Calculated properties

Task: estimate the r2SCAN meta-GGA result for Sn2AuIrLa (P2_1/m, #11).
Answer: nearest-neighbour Ir–Sn distance 2.56 Å, nearest-neighbour Au–Sn distance 2.76 Å and nearest-neighbour La–Au distance 3.43 Å

Q: What does r2SCAN meta-GGA give for Hf2Ta4C3P3 (C2/c)?
A: The number of 5d electrons per hafnium atom in filled states is 3.1, the number of 5d electrons per tantalum atom in filled states is 3.9, the Ta 5d-band center vs. E_F (occupied states) is -4.10 eV, the number of 2p electrons per carbon atom in filled states is 3.3, the C 2p-band center vs. E_F (occupied states) is -4.79 eV and the number of 3p electrons per phosphorus atom in filled states is 3.7.

Task: estimate the r2SCAN meta-GGA result for SnAg3Ca4 (R-3m, #166).
Answer: imaginary part of the interband dielectric function at 3 eV 8.8 and imaginary part of the interband dielectric function at 5 eV 4.6

Task: estimate the r²SCAN+rVV10 result for ZnPdCaSr (R3m, #160).
Answer: density of states at the Fermi level 0.53 per eV per atom

Q: What does r2SCAN meta-GGA give for Zr3NiRhAuAl3 (P-6)?
A: The 11 component of the elastic stiffness tensor in Voigt notation is 241 GPa, the 12 component of the elastic stiffness tensor in Voigt notation is 86.0 GPa, the 13 component of the elastic stiffness tensor in Voigt notation is 123 GPa, the 33 component of the elastic stiffness tensor in Voigt notation is 203 GPa and the 44 component of the elastic stiffness tensor in Voigt notation is 96.2 GPa.

Task: estimate the r2SCAN meta-GGA result for LaGeS3 (Pna2_1, #33).
Answer: calculated electronic band gap 0.0 eV

Q: What does r2SCAN meta-GGA give for IrNb2Ta (Ama2, #40)?
A: The bare intraband plasma frequency ħω_p is 3.97 eV, the ħω of the lowest plasmon is 16.70 eV, the Q_LSP (−ε′/ε″) at 633 nm is 0.04, the solar absorptance of an opaque sample is 35 %, the luminous transmittance of a 10 nm thick film is 11 % and the energy width ΔE of the hyperbolic window is 0.00 eV.

Q: What does r2SCAN meta-GGA give for ZnPd7P2 (I4/mmm, #139)?
A: The N_4d(E_F) of Pd in states/(eV·Pd atom) is 0.26, the N_3d(E_F) of Zn in states/(eV·Zn atom) is 0.009 and the N_3p(E_F) of P in states/(eV·P atom) is 0.49.

Task: estimate the r²SCAN+rVV10 result for CdBF4I (C2/m, #12).
Answer: effective mass of electrons 0.59 m₀

Task: estimate the r2SCAN meta-GGA result for Ga3CuZr2 (Fmmm, #69).
Answer: number of 4d electrons per zirconium atom in filled states 3.2, Zr 4d-band center vs. E_F (occupied states) -2.20 eV, number of 3d electrons per copper atom in filled states 9.7, Cu 3d-band center vs. E_F (occupied states) -3.47 eV, number of 4s electrons per gallium atom in filled states 1.0 and Ga 4s-band center vs. E_F (occupied states) -7.39 eV

Task: estimate the r2SCAN meta-GGA result for Zr6P2N (C2/m).
Answer: 46 component of the elastic stiffness tensor in Voigt notation 10.7 GPa

Task: estimate the r2SCAN meta-GGA result for InAsO4 (Pnma, #62).
Answer: electric field gradient (EFG) V_zz at indium nuclei -13.2 ×10²¹ V/m², asymmetry parameter of the electric field gradient at In 0.94, absolute value of the nuclear quadrupole coupling constant of indium 246 MHz, highest In NQR frequency 37.8 MHz, electric field gradient (EFG) V_zz at arsenic nuclei -3.83 ×10²¹ V/m² and asymmetry parameter of the electric field gradient at As 0.86

Task: estimate the r²SCAN+rVV10 result for InBaSb (Pnma, #62).
Answer: average Bader volume of Ba 30.0 Å³, average Bader volume of In 31.1 Å³ and average Bader volume of Sb 47.3 Å³

Q: What does r2SCAN meta-GGA give for WHf2B6 (P6/mmm, #191)?
A: The optical dielectric constant (real part, 633 nm) is -5.5 and the optical dielectric constant (imaginary part, 633 nm) is 13.

Task: estimate the r2SCAN meta-GGA result for ordered BeSiAs0.5P1.5 (C2, #5).
Answer: bulk modulus divided by modulus of rigidity 1.31, P-wave velocity V_P 8.14 km/s, transverse sound velocity 5.01 km/s, mean acoustic wave velocity 5.53 km/s, characteristic Debye temperature Θ 637 K and glass limit of κ_lat 1.5 W/(m K)

Task: estimate the r²SCAN+rVV10 result for C12H10N2NiO4 (C2/c, #15).
Answer: number of 2p electrons per nitrogen atom in filled states 3.6, occupied N 2p band center relative to the valence band maximum -5.43 eV, number of 1s electrons per hydrogen atom in filled states 0.7, occupied H 1s band center relative to the valence band maximum -6.78 eV, number of 3d electrons per nickel atom in filled states 8.3 and occupied Ni 3d band center relative to the valence band maximum -1.42 eV

Q: What does r2SCAN meta-GGA give for In8Sn3 (C2/m)?
A: The imaginary part of the interband dielectric function at 3 eV is 6.3 and the imaginary part of the interband dielectric function at 5 eV is 1.2.

Task: estimate the r2SCAN meta-GGA result for AlZn2Rh4Zr (P4/mmm, #123).
Answer: 11 component of the elastic stiffness tensor in Voigt notation 311 GPa, 12 component of the elastic stiffness tensor in Voigt notation 119 GPa, 13 component of the elastic stiffness tensor in Voigt notation 159 GPa, 33 component of the elastic stiffness tensor in Voigt notation 286 GPa, 44 component of the elastic stiffness tensor in Voigt notation 99.2 GPa and 66 component of the elastic stiffness tensor in Voigt notation 87.2 GPa

Task: estimate the r2SCAN meta-GGA result for Mn6HfSi6 (P6/mmm, #191).
Answer: 11 component of the elastic stiffness tensor in Voigt notation 362 GPa, 12 component of the elastic stiffness tensor in Voigt notation 86.0 GPa, 13 component of the elastic stiffness tensor in Voigt notation 68.5 GPa, 33 component of the elastic stiffness tensor in Voigt notation 426 GPa and 44 component of the elastic stiffness tensor in Voigt notation 114 GPa

Task: estimate the r²SCAN+rVV10 result for C14H11LiO4 (P-1, #2).
Answer: energy above hull (E_hull) 153 meV per atom, E_coh 5.27 eV per atom and mass per unit volume 1.45 g/cm³

Q: What does r²SCAN+U give for GaFeF6 (R-3, #148)?
A: The bulk modulus is 34 GPa.

Q: What does r²SCAN+U+rVV10 give for NiCo2O6 (Cmce) (remark: elastically unstable)?
A: The 11 component of the elastic stiffness tensor in Voigt notation is 366 GPa, the 12 component of the elastic stiffness tensor in Voigt notation is 96.8 GPa, the 13 component of the elastic stiffness tensor in Voigt notation is 26.2 GPa, the 22 component of the elastic stiffness tensor in Voigt notation is 362 GPa, the 23 component of the elastic stiffness tensor in Voigt notation is 10.9 GPa and the 33 component of the elastic stiffness tensor in Voigt notation is 48.1 GPa.

Q: What does r2SCAN meta-GGA give for Na3CuO2 (Ibam)?
A: The absolute value of the nuclear quadrupole coupling constant of oxygen is 3.65 MHz and the highest O NQR frequency is 1.09 MHz.

Task: estimate the r2SCAN meta-GGA result for Al2ZnTi6 (C2/m, #12).
Answer: free-carrier plasma frequency 2.08 eV, rms electron group velocity at E_F 2.24 ×10⁵ m/s, figure of merit ρ_0λ 27.2 ×10⁻¹⁶ Ω m², minimum plasma energy ħω_p 1.35 eV, maximum plasma frequency 2.90 eV and best-axis ρλ 14.8 ×10⁻¹⁶ Ω m²